First-principles data

* fluorine diffusion in the Rh lattice: r²SCAN (remark: this method missed its lab check) ΔE_sub of F relative to the most stable F state there 0.00 eV, energy of the F–vacancy pair on the Rh lattice sites above the F ground-state configuration there 0.72 eV, energy of F in the interstitial position above its ground-state configuration there 1.42 eV
* F diffusion along the coincidence interface of Ir(111) with O-terminated α-quartz SiO2(0001), matched at 13:4 surface cells, rotated by 13.9°, SiO2 strained by -0.4% and -0.4%: RPBE (remark: the same calculation in r2SCAN missed its lab check; an idealized interface) ΔE_sub of F relative to the most stable F state there 0.47 eV, energy of the F–vacancy pair on the Ir lattice sites above the F ground-state configuration there 0.00 eV